Simulation summary

Al2Rh4FeMg in No. 123, zinc at the aluminum position (site 1 of 2), 1 of 8 replaced by PBEsol+DMFT -> long-time d-shell moment in the paramagnet (maximum over sites) 2.973 μB, maximum short-time (τ = 0) d-shell moment 3.109 μB
Ni5SiAs in No. 123, phosphorus at the arsenic position, 1 of 4 replaced by PBEsol+DMFT -> long-time d-shell moment in the paramagnet (maximum over sites) 0.061 μB, maximum short-time (τ = 0) d-shell moment 0.997 μB
SnRuMn2 (110) surface in No. 216, t_film = 8.6 Å by PBEsol+DMFT -> long-time d-shell moment in the paramagnet (maximum over sites) 3.643 μB, maximum short-time (τ = 0) d-shell moment 3.787 μB
CsCl-type AlFe by PBEsol+DMFT -> long-time d-shell moment in the paramagnet (maximum over sites) 0.562 μB, maximum short-time (τ = 0) d-shell moment 1.725 μB
chalcopyrite CdSiAs2, rhodium at the silicon position, 1 of 8 replaced by PBEsol+DMFT -> long-time d-shell moment in the paramagnet (maximum over sites) 0.134 μB, maximum short-time (τ = 0) d-shell moment 1.167 μB
Ni2SeTe2 (001) surface in No. 2, t_film = 5.0 Å by PBEsol+DMFT -> long-time d-shell moment in the paramagnet (maximum over sites) 0.142 μB, maximum short-time (τ = 0) d-shell moment 1.048 μB, quasi-particle mass in units of the bare band mass 1.260
Ni5CoMn2 in No. 123 by PBEsol+DMFT -> long-time d-shell moment in the paramagnet (maximum over sites) 3.448 μB, maximum short-time (τ = 0) d-shell moment 3.626 μB
La2MnPt9 in P4/mmm, neutral Pt vacancy (site 3 of 4), 24-atom cell by PBEsol+DMFT -> long-time d-shell moment in the paramagnet (maximum over sites) 4.002 μB, maximum short-time (τ = 0) d-shell moment 4.092 μB
VWO4 (010) surface in No. 31, t_film = 9.4 Å by PBEsol+DMFT -> long-time d-shell moment in the paramagnet (maximum over sites) 2.706 μB, maximum short-time (τ = 0) d-shell moment 2.886 μB
NiCrP (001) surface in No. 62, t_film = 10.0 Å by PBEsol+DMFT (remark: not the ground state) -> long-time d-shell moment in the paramagnet (maximum over sites) 3.546 μB, maximum short-time (τ = 0) d-shell moment 3.771 μB
NiSiP2 in No. 115 by PBEsol+DMFT -> long-time d-shell moment in the paramagnet (maximum over sites) 0.092 μB, maximum short-time (τ = 0) d-shell moment 1.020 μB
Mg7TiH16 in Fm-3m, neutral Mg interstitial, 24-atom cell by PBEsol+DMFT -> long-time d-shell moment in the paramagnet (maximum over sites) 0.259 μB, maximum short-time (τ = 0) d-shell moment 1.633 μB
V2PtSe6 in No. 12 by PBEsol+DMFT -> long-time d-shell moment in the paramagnet (maximum over sites) 0.848 μB, maximum short-time (τ = 0) d-shell moment 1.995 μB, quasi-particle mass in units of the bare band mass 1.852
RuWB4 (11-20) surface in No. 187, t_film = 4.4 Å by PBEsol+DMFT -> long-time d-shell moment in the paramagnet (maximum over sites) 0.108 μB, maximum short-time (τ = 0) d-shell moment 1.525 μB, quasi-particle mass in units of the bare band mass 1.047
CoBa2B2O6 (010) surface in No. 12, t_film = 7.9 Å by PBEsol+DMFT (remark: not the ground state) -> long-time d-shell moment in the paramagnet (maximum over sites) 2.901 μB, maximum short-time (τ = 0) d-shell moment 2.919 μB
Ir4Co in I4/m, (110) surface, 12.6 Å film by PBEsol+DMFT -> long-time d-shell moment in the paramagnet (maximum over sites) 0.622 μB, maximum short-time (τ = 0) d-shell moment 1.598 μB, quasi-particle mass in units of the bare band mass 1.312